Computed values

Within DFT (PBEsol), rocksalt ZnO in Fm-3m (+1.5% uniaxial strain along [001]) is found to have a lowest optical phonon at the zone centre (negative if imaginary) of 179.6 cm⁻¹. Within DFT (PBEsol), NH4Br in Imm2 (remark: doubtful: two programs disagree under PBEsol) is found to have a lowest optical phonon at the zone centre (negative if imaginary) of 130.4 cm⁻¹.